Formula; System; Functional; Remark; Result
amorphous InGaZnO4 of low density (4.75 g/cm³); "In atom (bonded to 5 O; 3.84 Å from the defect) at interstitial H (charge +1; as a hydroxyl; nearest metals Ga at 2.4 Å, Zn at 2.6 Å, Ga at 3.2 Å, In at 3.2 Å and Ga at 3.4 Å)"; LAK on r2SCAN geometries; "such values missed their lab check, which had only other elements; a learned potential made the glass; includes a lasting rearrangement of the glass"; ¹¹⁵In quadrupolar coupling constant C_Q 228 MHz
amorphous In-Ga-Zn-O (In:Ga:Zn = 3:1:2); "In atom (neighbours O at 2.05, 2.06, 2.14, 2.14 and 2.20 Å; nearest metal In at 3.23 Å; 2.59 Å from the defect) at an O vacancy (charge +2; the missing O was bonded to 3 In; nearest metals In at 2.1 Å, In at 2.2 Å, In at 2.6 Å, In at 2.7 Å and Zn at 3.6 Å)"; HSE06 on r2SCAN geometries; "such values missed their lab check, which had only other elements; a learned potential made the glass"; "¹¹⁵In quadrupolar coupling constant C_Q 263 MHz; quadrupolar asymmetry parameter η_Q 0.15"